Simulation summary

RPBE predicts that the Pd adatom on the Pd-terminated (11-20) surface of Fe2P-type Pd2Si (lowest-energy termination, no surface reconstruction) (remark: the same calculation in r2SCAN missed its lab check on pure metals' adatoms; this ideal face wouldn't be stable in equilibrium; the crystal distorts easily, so it may depend on the cell) has an Em∥, migration barrier in the [001] direction of 0.72 eV and a saddle-point energy for migration along [001] relative to the path's lowest metastable state of 0.29 eV.